| Formula | Space group | Theory | Result |
|---|---|---|---|
| thallium lead vanadium chloride (Tl₂PbVCl₆) | P1̄ | r2SCAN+U+rVV10 | atomic volume 28 Å³/atom |
| Cr3W(PO4)6 | P1 | r2SCAN+U | band-gap shift per unit pressure 29.7 meV/GPa; theoretical band gap volume deformation potential -1.83 eV; theoretical change in the smallest direct energy gap per unit volumetric strain -1.83 eV; volume scaling exponent of the magnetic moment 0.61; B 61.6 GPa |
| Ba₂Rh₂In intermetallic | Immm | DFT (r2SCAN) | ρλ along the worst axis 40.6 ×10⁻¹⁶ Ω m² |
| lanthanum yttrium arsenide (LaYAs) | I4/mmm | r2SCAN+rVV10 | principal component of the electric field gradient at the arsenic site -1.05 ×10²¹ V/m²; EFG asymmetry parameter η at the As site 0.00; abs(CQ) for As 7.89 MHz; highest ν_NQR(As) 3.95 MHz |